Computed values

Compound & Symmetry & System & Method & Remark & Result \\
\hline
CdCN2 & R-3m & (11-20) surface, 12.3 Å film & PBEsol & - & ionization energy 4.95 eV \\
Mg₄ZrAg₅(110) surface & P4/mmm, No. 123 & 4.5-Å-thick slab & PBEsol & - & work function 3.74 eV \\
Ta₂VRu₅(100) surface & Pbam, No. 55 & 5.3-Å-thick slab & r2SCAN+SOC & - & density of states within about 0.2 eV of the Fermi energy 0.804 states/eV per atom \\
La2AgIr3Ge4 & C222 & neutral La interstitial, 30-atom cell & r2SCAN & - & max. displacement of host atoms 2.284 Å \\
BiMnSe₃(010) surface & P2₁/m, No. 11 & 3.6-Å-thick slab & HISS & - & largest local spin magnetic moment μ_spin 4.071 μ_B \\
Rb₃TcO₄ & I-42m, No. 121 & - & PBEsol & - & max. Γ phonon freq. (computed cell) 786.7 cm-1 \\
Mg₂NiAg & P4/mmm, No. 123 & - & HSE12s & - & density of states within about 0.4 eV of the Fermi energy 0.321 states/eV per atom \\
In₅Al₂Sb₇ & Cm, No. 8 & Hg(Al) (site 1 of 2), substituted fraction x = 1/6 & MACE-MPA-0 (machine-learned potential) & - & ΔE_sub 0.33 eV \\
triiron aluminide(100) surface & I4/mmm, No. 139 & 8.0-Å-thick slab & r2SCAN & - & work function 4.82 eV \\
TiW₂NbSe₈ & P-6m2, No. 187 & neutral V(W), relative to the pure elements, supercell of 36 atoms & PET-MAD-S 1.6 (machine-learned potential) & doubtful: it includes the strain energy of another functional's geometry & formation energy 4.18 eV \\
indium monoarsenide & - & Si(As), substituted fraction x = 1/16 & r2SCAN & - & cell parameter a 6.102 Å; average distance from the dopant site to its 4 nearest neighbors 2.569 Å; atomic volume change ΔΩ/Ω_0 -0.237 % \\
ordered PbS₀.₅Se₀.₅ & Fmmm, No. 69 & - & r2SCAN+rVV10 & doubtful & m_e* 0.16 m₀ \\
Bi₆Se₂S₄Te₃ & Cm, No. 8 & - & r2SCAN+D3(BJ) & - & harmonic mean of the directional hole effective masses 0.787 m₀; energy relative to the composition-weighted average of Bi₂Se₂Te and Bi₂S₂Te in their R-3m forms 0.588 meV/atom \\
ordered Y₂Hf₀.₅Ti₀.₅IrSi₂ & I-42m, No. 121 & - & r2SCAN & - & density 7.551 g/cm^3; average nearest-neighbor distance 2.717 Å; cell parameter a 5.666 Å; unit-cell parameter c 14.78 Å; mean bond length at the Ti site for 8-fold coordination 2.714 Å; mean bond length at the Hf site for 8-fold coordination 2.745 Å \\
WSi2C3 & P3m1 & neutral C vacancy (next to 4 Si), 24-atom cell, from the pure elements & HSE06 & doubtful: it includes the strain energy of another functional's geometry & formation energy 2.06 eV \\
Ba₂UCoO₆ & Fm-3m, No. 225 & Nb(U), substituted fraction x = 1/4 & r2SCAN & - & M_tot per cell 13 μ_B; largest local spin magnetic moment μ_spin 2.694 μ_B \\
GaAl₂P₂Sb(010) surface & Cm, No. 8 & 4.0-Å-thick slab & optB86b-vdW & - & electron affinity 3.80 eV \\
ordered V₃Sn₀.₂₅Ge₀.₇₅ & Pmmm, No. 47 & Al(Ge) (site 2 of 2), substituted fraction x = 1/6 & PET-OMat-S (machine-learned potential) & - & ΔE_sub 0.77 eV \\
LaCuIn₃(100) surface & I4mm, No. 107 & 6.8-Å-thick slab & r2SCAN & - & work function 3.88 eV \\
Hf₂Al & I4/mcm, No. 140 & - & mBEEF & - & density of states within about 0.4 eV of the Fermi energy 1.003 states/eV per atom \\
Fe3Si & Fm-3m & Ru substituting for Si, 1 in 8 & r2SCAN & - & ΔE_sub 1.35 eV \\
Cd4Hg2S3Te3 & P1 & neutral Te-on-Cd antisite (site 2 of 4), 24-atom cell & PBE0-1/3 & - & calculated largest E_g near the Fermi energy 1.210 eV; calculated E_gap (HOMO-LUMO) 1.210 eV; M_tot per cell 0.000 μ_B; largest local spin magnetic moment μ_spin 0.000 μ_B \\
U₂RuC₂(001) surface & I4/mmm, No. 139 & 6.2-Å-thick slab & r2SCAN & doubtful & net magnetic moment μ 0.42 μB per atom \\
HfCuSi₂(100) surface & P4/nmm, No. 129 & 7.3-Å-thick slab & LDA & doubtful: it includes the strain energy of another functional's geometry & γ_surf 2.26 J/m2 \\